Calculated properties

vanadium ditelluride (P6̄m2), +2% biaxial strain in the (0001) plane by DFT (LDA) -> magnetic moment 0.3 μB per atom
AuNa₄Br₂Cl (P2/m) by DFT (LDA) -> calculated energy gap 2.3 eV
Ba₂N₂Cl (C2/c) by DFT-PBEsol -> a-axis lattice constant 15.38 angstrom, lattice constant b 4.228 angstrom, c lattice constant 7.110 angstrom, density ρ 4.967 g cm⁻³, mean nearest-neighbor separation 2.160 angstrom, conventional unit-cell parameter β 102.0 °
GaIn₄PAs₄ (R3m) by EV93 (remark: doubtful: the gap is so narrow that the bands may be inverted) -> mh* (harmonic average over directions) 0.084 m0
Ga₂SbSe (R3̄m) by mBEEF -> V/N 22 Å3/atom
Na₂KP (Pmmn) by DFT-PBEsol (remark: doubtful: the gap is so narrow that the bands may be inverted) -> mh* (harmonic average over directions) 0.224 m0
Sr2MnO2Cl2 (I4/mmm), +0.8% uniaxial strain along [001] by hybrid DFT (HSE06) -> calculated energy gap 1.4 eV
ZnMgS₂ (I4̄2d), +2% uniaxial strain along [110] by DFT-PBEsol -> wavenumber of the lowest-lying optical phonon at the Brillouin zone centre (negative if imaginary) 98.52 1/cm
Al₃Cu₂Ta₃ (P3m1) by hybrid DFT (HSE06) (remark: doubtful: it includes the strain energy of another functional's geometry) -> enthalpy of formation 0.0 eV per atom
Al₂GaBN₄ (Pm) by hybrid DFT (HSE06) -> bulk elastic modulus 234 GPa
AlInS₃ (C2/m) by MACE-MPA-0+D3(BJ) (machine-learned potential) -> bulk elastic modulus 37 GPa
MgCa2F6 (P-31m) by rMS-RPBEl -> CBM effective mass 0.57 m0
NbVO5 (Pmn21), +1.6% biaxial strain in the (001) plane by DFT (r2SCAN) -> a-axis lattice constant 3.758 angstrom, lattice constant b 4.093 angstrom, c lattice constant 12.16 angstrom, density ρ 3.974 g cm⁻³, mean nearest-neighbor separation 1.762 angstrom, shortest V–neighbor distance in the first coordination shell 1.580 angstrom
AlZnAuSc (F4̄3m) by hybrid DFT (HSE06) -> calculated energy gap 0.0 eV
RuNb₅ (P4/mmm) by PET-MAD-S 1.6 (machine-learned potential) (remark: without LO-TO splitting) -> highest-frequency Γ mode without LO–TO splitting 215 1/cm
monoclinic hafnium molybdate (C2/c), +2% biaxial strain in the (001) plane, other dimensions held by hybrid DFT (HSE06) (remark: without LO-TO splitting) -> highest-frequency Γ mode without LO–TO splitting 1071 1/cm
Na₅H₄Cl (Immm) by DFT (r2SCAN) (remark: doubtful) -> mh* (harmonic average over directions) 1.942 m0
Mo₃Ta (Immm), +3% shear strain between [010] and [001] by DFT (r2SCAN) -> electronic density of states near the Fermi level (within about 0.2 eV) 0.443 states/eV per atom, mean Fermi speed 7.537 10⁵ m/s, energy relative to the unstrained structure 6.857 meV/atom, σ_shear 4.575 GPa
anatase titanium dioxide (I4₁/amd) by DFT (r2SCAN) -> stiffness matrix element C33 208.4 GPa, stiffness matrix element C44 50.72 GPa, polycrystalline Poisson's ratio ν (Hill average) 0.355, aggregate compressional wave velocity VP 8.541 km s⁻¹, transverse wave speed cT in a polycrystalline solid 4.043 km s⁻¹, θD from the mean sound velocity 600.8 K [expt.: TiO2 (rutile, P42/mnm): Poisson's ratio 0.28, longitudinal speed of sound 9.262 km/s (single crystal, 298 K, Hill average from single-crystal constants, ultrasonic pulse), transverse speed of sound 5.04 km/s (isotropic polycrystalline average), Debye temperature 726 K (derived from elastic constants)]
barium tungstate (P2₁/m) by DFT (r2SCAN) -> energy relative to the I41/a phase 74.43 meV/atom
SnGe₃C₂ (P3m1), at 2.5 GPa by DFT (LDA) -> electronic density of states near the Fermi level (within about 0.2 eV) 0.166 states/eV per atom
Sn₂TiVC₄ (P3m1), on the lattice of HfTiSn2C4 by DFT-PBEsol -> wavenumber of the lowest-lying optical phonon at the Brillouin zone centre (negative if imaginary) 60.07 1/cm
LiSb₃O₄Br₂ (Amm2) by DFT (r2SCAN) -> density ρ 5.614 g cm⁻³, mean nearest-neighbor separation 2.356 angstrom, a-axis lattice constant 5.343 angstrom, lattice constant b 5.354 angstrom, c lattice constant 12.33 angstrom, average distance from the Br site to its first coordination shell 3.592 angstrom
α-Sn (Fd-3m), +1.2% biaxial strain in the (001) plane by TM -> calculated energy gap 0.0 eV [expt.: unstrained Sn (α, Fd-3m): band gap 0.0 eV (300 K)]